DFT results

When c-Si (Fd-3m) containing 1.5×10²¹ Mn atoms per cm³ on lattice sites (3.12 at.%) (neutral dopants arranged periodically, fixed undoped r2SCAN cell, without spin-orbit interaction) is calculated with r2SCAN (remark: not checked against measurements; its carriers are neither clearly free nor bound; the valence band edge is ill-defined), the theoretical mean energy of the majority-spin Mn d level in the gap relative to the VBM is 0.21 eV, the theoretical bottom of the majority-spin Mn d level in the gap, above the valence band edge is -0.01 eV, the theoretical upper edge of the majority-spin manganese d level in the band gap above the valence-band maximum is 0.58 eV, the percent occupancy of the majority-spin Mn d level in the forbidden gap is 58 % and the Mn character of the majority spin in-gap Mn d level is 34 %.